Computed values

Compound & Symmetry & System & Method & Remark & Result \\
\hline
orthorhombic Ag$_3$Ru$_5$ & Amm2 & - & MACE-MPA-0 (machine-learned potential) & - & bulk modulus 128 GPa \\
trigonal Al$_2$TaTi$_5$C$_4$ & P$\bar{3}$m1 & - & DFT (PBEsol) & - & phonon-limited resistivity at 300 K 26.4 μΩ cm \\
trigonal Al$_2$GaPN$_2$ & P3m1 & - & PET-OMAD-S (machine-learned potential) & - & bulk modulus 138 GPa \\
tetragonal MnV$_2$ & I4/mmm & - & MS-B86bl & - & calculated band gap 0.00 eV \\
rhombohedral PdMo$_3$Se$_8$ & R$\bar{3}$ & - & DFT (PBEsol) & - & lowest optical phonon at the zone centre (negative if imaginary) 80.65 cm⁻¹ \\
orthorhombic SnZn$_2$O$_4$ & Cmmm & - & SevenNet-0 (machine-learned potential) & - & volume 12.2 Å³ per atom \\
orthorhombic AlRuZr & Cmcm & - & MACE-MPA-0 (machine-learned potential) & - & shear modulus (Hill average) 65.76 GPa; Young's modulus (Hill average) 171.0 GPa; Poisson's ratio (Hill average) 0.300; longitudinal speed of sound in a polycrystal 5.728 km/s; transverse speed of sound in a polycrystal 3.062 km/s; elastic Debye temperature 393.7 K \\
orthorhombic AuPd$_4$La & Cmmm & same cell size and shape as LaPd$_4$Cu & HSE12s+SOC & - & density of states within about 0.2 eV of the Fermi level 0.206 states/eV per atom \\
tetragonal AgBa$_2$SbO$_6$ & I4/m & - & r2SCAN+rVV10 & - & electron effective mass 2.51 electron masses \\
monoclinic AlInSe$_2$Te & Cm & ε$_{biax}$ = +1.6% in the (001) plane & TM & - & density of states within about 0.2 eV of the Fermi level 0.053 states/eV per atom \\
tetragonal Nb$_4$Ta$_3$ & I4/mmm & ε$_{biax}$ = -2.4% in the (001) plane & PET-OMAD-S (machine-learned potential) & without LO-TO splitting & highest zone-center phonon 208 cm⁻¹ \\
orthorhombic AlAgTa & Imma & - & MACE-MPA-0 (machine-learned potential) & without LO-TO splitting & highest zone-center phonon 409 cm⁻¹ \\